Simulation summary

SnCo2Li [Fm-3m] was studied in BLYP (remark: doubtful: the average over energy may be far from the value at the Fermi level itself, and can even change the other way), where its density of states within about 0.2 eV of the Fermi level equals 0.730 states/eV per atom.
CuAu-ordered GaAlN2 [P-4m2] was studied in DFT (PBEsol), where its hole mass (harmonic mean over directions) equals 0.489 m_e.
MgO (magnesia) [P42/mnm] was studied in DFT-LDA, where its density equals 2.783 g/cm³, its mean distance to the nearest neighbour equals 1.935 Å, its lattice constant a equals 5.444 Å, its lattice constant c equals 3.245 Å and its mean distance from the Mg site to its 4 nearest neighbours equals 1.956 Å. As measured, MgO (periclase, Fm-3m) has a density of 3.6 g/cm³ (298 K).
Within DFT (PBE), MnAs2FeO6 [R3] (same cell size and shape as MnSb2FeO6) is found to have a density of states within about 0.2 eV of the Fermi level of 0.225 states/eV per atom, a spin polarisation near the Fermi level of -100 % and a largest spin moment on one atom of 3.767 μB.
PbScAsI2 [P-6m2] was studied in HSE06 hybrid DFT, where its calculated smallest direct gap equals 1.367 eV.
VTiO4 [Cmmm] (biaxially strained by +1% in the (001) plane) was studied in MACE-MPA-0 (machine-learned potential), where its volume equals 10.7 Å³/atom.
InTaZrC [P-6m2] was studied in PET-OMat-S (machine-learned potential), where its formation energy equals -0.59 eV/atom.
Within rev-vdW-DF2, W4SeTe7 [P3m1] is found to have a lattice constant a of 3.505 Å, a lattice constant c of 27.98 Å, a density of 9.523 g/cm³ and a mean distance to the nearest neighbour of 2.707 Å.
SnGe2SiO8 [C2/m] (+1% axial strain in the [001] direction) was studied in PBE+D3(BJ), where its hole mass (harmonic mean over directions) equals 1.476 m_e.
Within vdW-DF, Sn2Cu3Ni3 [Pmm2] (biaxially strained by +1% in the (100) plane) is found to have a density of states within about 0.2 eV of the Fermi level of 0.528 states/eV per atom.
wurtzite magnesium telluride was studied in r2SCAN meta-GGA (remark: without LO-TO splitting), where its highest zone-center phonon equals 267 cm-1.
Sr2PbSnO6 [Fm-3m] was studied in HSE06 hybrid DFT, where its calculated smallest direct gap equals 1.309 eV.